Calculated properties

Task: estimate the r²SCAN result for orthorhombic Pt₂AgGa (#69).
Answer: N(E) within ~0.4 eV of EF 0.252 states/eV per atom

Q: What does HSE give for Nb substituting for Sc (13-fold site) in Sc3CoAu2 (P4/mmm) (1 in 12)?
A: The N(E) within ~0.4 eV of EF is 0.478 states/eV per atom, the spin polarization ratio near the Fermi energy is 9.27 % and the max. atomic spin moment ms is 1.815 μ_B.